Simulation summary

According to DFT-r2SCAN, an In atom (bonded to 6 O at 2.15 to 2.24 Å) in amorphous form of InGaZnO4 (quenched sample no. 1, free of defects) (remark: such values missed their lab check, which had only other elements; a learned potential made the glass) has a ¹¹⁵In NMR quadrupolar coupling parameter C_Q of -133 MHz and a η (EFG) of 0.45.